DFT results

DFT-PBE gives In3GaP2Sb2 (Fmm2) (remark: doubtful: it includes the strain energy of another functional's geometry) an energy of mixing from Ga2PSb and In2PSb in the P-4m2 structure of 6.068 meV/atom.
DFT-PBEsol gives InGaPSb (Pmm2) an energy of mixing from Ga2PSb and In2PSb in the P-4m2 structure of 18.02 meV/atom.
DFT-PBEsol gives InGa$_{3}$P$_{2}$Sb$_{2}$ (Fmm2) an energy of mixing from Ga2PSb and In2PSb in the P-4m2 structure of 8.647 meV/atom.